DFT-PBEsol run on La6Tl4AlGa [C2/m] (remark: doubtful: it relaxed to a cell whose proportions differ from the given one's by over 8%) finished: formation energy from the elements = -0.44 eV/atom
MACE-MPA-0 (machine-learned potential) run on Lu2Sc4TaO12 [P1] finished: formation energy from the elements = -3.54 eV/atom
RPA@PBEsol run on CoNiAl2 [P4/mmm] (remark: doubtful: it includes the strain energy of another functional's geometry) finished: formation energy from the elements = -0.55 eV/atom
r2SCAN+SOC run on RhPtAl2 [I4/mmm] finished: formation energy from the elements = -1.07 eV/atom
DFT (LDA) run on Ga4AlSb2As3 [R3m] (remark: doubtful: it includes the strain energy of another functional's geometry) finished: formation energy from the elements = -0.20 eV/atom
PET-MAD-S 1.6 (machine-learned potential) run on AlInF4 [C2/c] finished: formation energy from the elements = -3.20 eV/atom
DFT-PBEsol run on TaSn [P6/mmm] finished: formation energy from the elements = 0.01 eV/atom
r2SCAN+D3(BJ)-ATM run on SbSeO [I4/mmm] finished: formation energy from the elements = -0.69 eV/atom
r2SCAN+D3(BJ) run on HgSnAsSb [R3m] finished: formation energy from the elements = 0.02 eV/atom
DFT-PBEsol run on Sc4Zr2Al2ON [I4/mmm] finished: formation energy from the elements = -1.29 eV/atom
PBEsol+D3(BJ) run on La3O2S [P-3m1] finished: formation energy from the elements = -2.80 eV/atom
DFT (r2SCAN) run on Sn3Ge2Si [P3m1] finished: formation energy from the elements = 0.07 eV/atom
rSCAN run on GaB3As3Sb [Cm] (remark: doubtful: it includes the strain energy of another functional's geometry) finished: formation energy from the elements = 0.16 eV/atom
r2SCAN+D3(BJ) run on ZrTiSe2Te2 [P3m1] finished: formation energy from the elements = -1.18 eV/atom
BEEF-vdW run on BaAu3Ga2 [P6/mmm] finished: formation energy from the elements = -0.46 eV/atom
DFT (LDA) run on InSbO3 [R3m] finished: formation energy from the elements = -1.49 eV/atom
OFR2 run on Hf3Ir6Zn2Ga [Immm] (remark: doubtful: it includes the strain energy of another functional's geometry) finished: formation energy from the elements = -0.78 eV/atom
WC run on CdY2Ag [P4/mmm] finished: formation energy from the elements = -0.37 eV/atom
SCAN run on CuY2S3 [P-3m1] (remark: doubtful: it includes the strain energy of another functional's geometry) finished: formation energy from the elements = -1.74 eV/atom
hybrid DFT (HSE06) run on CaNi2PtAl2 [Cmmm] finished: formation energy from the elements = -0.77 eV/atom
DFT (LDA) run on Tl3IBr2 [Immm] finished: formation energy from the elements = -0.89 eV/atom
MACE-MPA-0 (machine-learned potential) run on Hg2Cd3 [C2/m] (remark: doubtful: it relaxed to a cell whose proportions differ from the given one's by over 8%) finished: formation energy from the elements = 0.01 eV/atom
hybrid DFT (HSE06) run on Ta3Ir6CuAu2 [Immm] finished: formation energy from the elements = -0.46 eV/atom
MS-PBEl run on Ba4Sc4AsP3 [I4mm] (remark: doubtful: it includes the strain energy of another functional's geometry) finished: formation energy from the elements = -0.99 eV/atom